[HSE06 hybrid DFT] hexagonal La2O3 in P-3m1, Rh on La's site: distance from the Rh atom to its nearest neighbour, O (charge 0) = 1.86 Å, displacement of the Rh atom from the lattice site (charge 0) = 1.06 Å, distance from the Rh atom to its nearest neighbour, O (charge -1) = 1.96 Å, displacement of the Rh atom from the lattice site (charge -1) = 1.11 Å, distance from the Rh atom to its nearest neighbour, O (charge -2) = 2.06 Å, displacement of the Rh atom from the lattice site (charge -2) = 1.25 Å